Calculated properties

| Compound | System | Functional | Remark | ¹⁷O quadrupole coupling constant (C_Q) [MHz] | Asymmetry parameter η of the electric field gradient tensor |
|---|---|---|---|---|---|
| amorphous InGaZnO4 (a-InGaZnO4) | O atom (bonded to 2 In and 1 Zn; 2.86 Å from the defect) at interstitial H (charge +1; as a hydroxyl; nearest metals Ga at 2.4 Å, In at 2.6 Å, Ga at 2.8 Å, Ga at 2.9 Å and Zn at 3.0 Å) | r2SCAN meta-GGA | such values missed their lab check; a learned potential made the glass; includes a lasting rearrangement of the glass | 5.15 | 0.41 |